AcAsTe (space group Pnma) by HSE06 → theoretical minimum direct energy gap 0.53 eV
SrAs2O6 (space group P-31m) by AFQMC on cohesion (against r2SCAN) → ΔE_coh (AFQMC − DFT) 0.04 eV/atom
Pb3(PF6)F5 (space group C2/m) by r2SCAN+rVV10 → ΔEf -2.72 eV/atom
LiSiBO4 (space group P3121) by DD-r2SCANH → theoretical VBM–CBM gap 10.30 eV